Q: What does HSE12s give for V<sub>2</sub>Ru<sub>3</sub>Ir<sub>3</sub> (R-3m)?
A: The average volume per atom is 13.3 Å³ per atom.